Simulation summary

According to r2SCAN meta-GGA, Ce2N6NbW (P21/c) has a 400–700 nm absorption cross section per volume of a sphere in water in the small-particle limit of 14 μm²/μm³ and a 700–1350 nm absorption cross section per volume of a sphere in water in the small-particle limit of 4.5 μm²/μm³.
According to r2SCAN meta-GGA, CoFe2Sn (F-43m) has a 400–700 nm absorption cross section per volume of a sphere in water in the small-particle limit of 20 μm²/μm³ and a 700–1350 nm absorption cross section per volume of a sphere in water in the small-particle limit of 6.3 μm²/μm³.
At the r2SCAN meta-GGA level, BPt8Y2 (Amm2) shows a 400–700 nm absorption cross section per volume of a sphere in water in the small-particle limit of 15 μm²/μm³ and a 700–1350 nm absorption cross section per volume of a sphere in water in the small-particle limit of 3.7 μm²/μm³.
At the r2SCAN meta-GGA level, AsCuLa (P63/mmc) shows a 400–700 nm absorption cross section per volume of a sphere in water in the small-particle limit of 15 μm²/μm³ and a 700–1350 nm absorption cross section per volume of a sphere in water in the small-particle limit of 3.4 μm²/μm³.
At the r2SCAN meta-GGA level, Au3Ba2Zn2 (Cmcm) shows a 400–700 nm absorption cross section per volume of a sphere in water in the small-particle limit of 30 μm²/μm³ and a 700–1350 nm absorption cross section per volume of a sphere in water in the small-particle limit of 5.5 μm²/μm³.
At the r2SCAN meta-GGA level, beta-pyrochlore KO6Os2 shows a 400–700 nm absorption cross section per volume of a sphere in water in the small-particle limit of 30 μm²/μm³ and a 700–1350 nm absorption cross section per volume of a sphere in water in the small-particle limit of 9.0 μm²/μm³.
At the r2SCAN meta-GGA level, Ba4CaNb3O12 (Im-3m) shows a 400–700 nm absorption cross section per volume of a sphere in water in the small-particle limit of 0.43 μm²/μm³ and a 700–1350 nm absorption cross section per volume of a sphere in water in the small-particle limit of 2.7 μm²/μm³.
According to r2SCAN meta-GGA, Fe2GaTi3 (P4/mmm) has a 400–700 nm absorption cross section per volume of a sphere in water in the small-particle limit of 11 μm²/μm³ and a 700–1350 nm absorption cross section per volume of a sphere in water in the small-particle limit of 4.2 μm²/μm³.
At the r2SCAN meta-GGA level, Al8Fe4Gd (I4/mmm) shows a 400–700 nm absorption cross section per volume of a sphere in water in the small-particle limit of 15 μm²/μm³ and a 700–1350 nm absorption cross section per volume of a sphere in water in the small-particle limit of 5.5 μm²/μm³.
According to r2SCAN meta-GGA, FeNiGa (P3m1) has a 400–700 nm absorption cross section per volume of a sphere in water in the small-particle limit of 18 μm²/μm³ and a 700–1350 nm absorption cross section per volume of a sphere in water in the small-particle limit of 7.2 μm²/μm³.
According to r2SCAN meta-GGA, Mo4V3W4 (C2/m) has a 400–700 nm absorption cross section per volume of a sphere in water in the small-particle limit of 10 μm²/μm³ and a 700–1350 nm absorption cross section per volume of a sphere in water in the small-particle limit of 3.8 μm²/μm³.
At the r2SCAN+rVV10 level, Ba4Bi8Zn3 (P-4m2) shows a 400–700 nm absorption cross section per volume of a sphere in water in the small-particle limit of 15 μm²/μm³ and a 700–1350 nm absorption cross section per volume of a sphere in water in the small-particle limit of 10 μm²/μm³.
According to r2SCAN meta-GGA, Ag4Al2MgSr (R-3m) has a 400–700 nm absorption cross section per volume of a sphere in water in the small-particle limit of 26 μm²/μm³ and a 700–1350 nm absorption cross section per volume of a sphere in water in the small-particle limit of 2.5 μm²/μm³.
According to r2SCAN meta-GGA, AlPdZnZr (F-43m) has a 400–700 nm absorption cross section per volume of a sphere in water in the small-particle limit of 15 μm²/μm³ and a 700–1350 nm absorption cross section per volume of a sphere in water in the small-particle limit of 5.1 μm²/μm³.
At the r2SCAN meta-GGA level, YNi (Cmcm) shows a 400–700 nm absorption cross section per volume of a sphere in water in the small-particle limit of 18 μm²/μm³ and a 700–1350 nm absorption cross section per volume of a sphere in water in the small-particle limit of 4.7 μm²/μm³.
According to r2SCAN meta-GGA, Mn2Fe4Ga2C (P4/mmm) has a 400–700 nm absorption cross section per volume of a sphere in water in the small-particle limit of 17 μm²/μm³ and a 700–1350 nm absorption cross section per volume of a sphere in water in the small-particle limit of 5.4 μm²/μm³.
According to r2SCAN meta-GGA, Ba2Ge4In3Mg (P-4m2) has a 400–700 nm absorption cross section per volume of a sphere in water in the small-particle limit of 12 μm²/μm³ and a 700–1350 nm absorption cross section per volume of a sphere in water in the small-particle limit of 6.2 μm²/μm³.
At the r2SCAN meta-GGA level, LaSnZn (P-6m2) shows a 400–700 nm absorption cross section per volume of a sphere in water in the small-particle limit of 13 μm²/μm³ and a 700–1350 nm absorption cross section per volume of a sphere in water in the small-particle limit of 4.4 μm²/μm³.
According to r2SCAN+rVV10, ordered BaPdGa0.5Al0.5 (Ibam) has a 400–700 nm absorption cross section per volume of a sphere in water in the small-particle limit of 30 μm²/μm³ and a 700–1350 nm absorption cross section per volume of a sphere in water in the small-particle limit of 4.8 μm²/μm³.
According to r2SCAN meta-GGA, U2RuGa8 (P4/mmm) has a 400–700 nm absorption cross section per volume of a sphere in water in the small-particle limit of 13 μm²/μm³ and a 700–1350 nm absorption cross section per volume of a sphere in water in the small-particle limit of 4.5 μm²/μm³.
According to r2SCAN meta-GGA, IrNb8 (Fmmm) has a 400–700 nm absorption cross section per volume of a sphere in water in the small-particle limit of 11 μm²/μm³ and a 700–1350 nm absorption cross section per volume of a sphere in water in the small-particle limit of 3.4 μm²/μm³.
At the r2SCAN meta-GGA level, Ge3La (Cmcm) shows a 400–700 nm absorption cross section per volume of a sphere in water in the small-particle limit of 17 μm²/μm³ and a 700–1350 nm absorption cross section per volume of a sphere in water in the small-particle limit of 3.6 μm²/μm³.
At the r2SCAN meta-GGA level, Mg8Pd (I4/mmm) shows a 400–700 nm absorption cross section per volume of a sphere in water in the small-particle limit of 7.7 μm²/μm³ and a 700–1350 nm absorption cross section per volume of a sphere in water in the small-particle limit of 2.1 μm²/μm³.
According to r2SCAN meta-GGA, FeTaZr2 (P4mm) has a 400–700 nm absorption cross section per volume of a sphere in water in the small-particle limit of 13 μm²/μm³ and a 700–1350 nm absorption cross section per volume of a sphere in water in the small-particle limit of 3.5 μm²/μm³.